Computed values

SCAN gives a 2D form of Sn2PbGeSe4 (remark: doubtful) an ionisation energy of 4.51 eV. DFT (PBEsol) predicts that Co3Ag3Cu3In2Pd (P3m1) has a volume of 15.7 Å^3/atom. revPBE predicts that neutral Li in an interstitial position (Li_i) in rutile titanium dioxide (P42/mnm) (24-atom cell, O-rich) (remark: doubtful: it includes the strain energy of another functional's geometry) has an energy of formation of -0.76 eV. DFT (PBEsol) predicts that ScGa2AlO6 (R3) has a heat of formation of -2.64 eV per atom. MACE-MPA-0 (machine-learned potential) gives Ge3Sn3N8 (Pm) a volume of 14.8 Å^3/atom. HSE06@PBE predicts that the (001) surface of SnSi3 (Cmcm) (4.0 Å film, hydrogen-capped) has a calculated minimum direct band gap of 2.737 eV. DFT (PBEsol) predicts that the (11-20) surface of InGaMgO4 (R3m) (8.4 Å film) has an electron affinity (EA) of 4.20 eV. DFT (PBE) gives the (11-20) surface of Mg2SSe (R3m) (4.1 Å film) an average nearest-neighbour interatomic distance of 2.409 Å, a height difference between the highest and lowest nuclei in the film of 2.557 Å and a smallest interatomic separation of 2.375 Å. DFT (PBEsol) gives the (11-20) surface of VNbCN (P3m1) (7.2 Å film) a work function φ of 3.98 eV. DFT (PBE) predicts that a (11-20) slab of MgZnO2 (about 8 Å thick ({110} on the underlying cubic axes), with Hg for the outermost Zn) has an electron affinity (EA) of 3.19 eV. PBE+D3(BJ) gives a Fe dopant on a Ga site (Fe_Ga) (site 2 of 2) in epsilon-gallium selenide (1 in 16) a total magnetic moment per cell of 3.001 Bohr magnetons and a largest on-site spin moment of 2.820 Bohr magnetons. DFT (LDA) predicts that a neutral vacant Al site (Va_Al) in InAlN2 (P3m1) (36-atom cell, from the pure elements) (remark: doubtful: it includes the strain energy of another functional's geometry) has an energy of formation of 9.13 eV. DFT (PBE) predicts that MoCo3 (Pm-3m) has a near-Fermi-level density of states (DOS, window half-width ≈ 0.2 eV) of 0.760 states/eV per atom, an avg. Fermi velocity v_F of 2.512 10⁵ m/s, a degree of spin polarisation around E_F of -8.56 % and a largest on-site spin moment of 0.292 Bohr magnetons. DFT (PBEsol) predicts that the (11-20) surface of HgZn3S4 (P3m1) (3.9 Å film) has an ionisation energy of 6.17 eV. WC predicts that a Cd dopant on an Al site (Cd_Al) in delafossite copper aluminum oxide (R-3m) (1 in 7) (remark: doubtful: it includes the strain energy of another functional's geometry) has a substitution energy of 6.58 eV. DFT (PBE) predicts that a W dopant on a Nb site (W_Nb) in Ti3NbN4 (R-3m) (1 in 4) has a near-Fermi-level density of states (DOS, window half-width ≈ 0.4 eV) of 0.404 states/eV per atom. DFT (r2SCAN) predicts that cubic niobium-tin has a lattice parameter a of 5.302 Å. Experimentally, it has a = 5.292 Å (β-W type, sintered at 1000 C). DFT (r2SCAN) gives In2Ga2SSe3 (Cm) a directionally averaged hole effective mass (harmonic mean) of 0.285 m_e. DFT (PBE) predicts that the (100) surface of θ-alumina (11.6 Å film) has an ionisation energy of 6.94 eV. DFT (PBE) gives a (111) slab of MgCd3 (about 10 Å thick, with Pd for the outermost Cd) (remark: doubtful) a near-Fermi-level density of states (DOS, window half-width ≈ 0.2 eV) of 0.437 states/eV per atom. DFT (LDA) gives the (11-20) surface of FeNi (R-3m) (5.0 Å film) a work function φ of 4.21 eV. PET-OMat-S (machine-learned potential) gives the (110) surface of TiVSi4 (F222) (6.1 Å film) a surface energy of 2.35 J m⁻². DFT (PBE) gives a 2D form of Bi3Sb3Se3Te2S4 (remark: doubtful: it includes the strain energy of another functional's geometry) an alloy formation energy referenced to the corresponding BiSbSeTe2 and BiSbSeS2 sheets of 2.034 meV atom⁻¹. DFT (PBEsol) predicts that GaScAl2B2N6 (Cm) (remark: doubtful: it includes the strain energy of another functional's geometry) has a heat of formation of -1.07 eV per atom.